Computed values

With GGA-PBEsol, we obtain for a sodium interstitial (Na_i) in ZnO (net charge +1 e) a Na self-force constant along the softest principal axis of 8.2 eV/Å², an on-site IFC of Na (intermediate axis) of 11.9 eV/Å² and a maximum principal value of the onsite force-constant tensor Φii of the sodium atom of 11.9 eV/Å².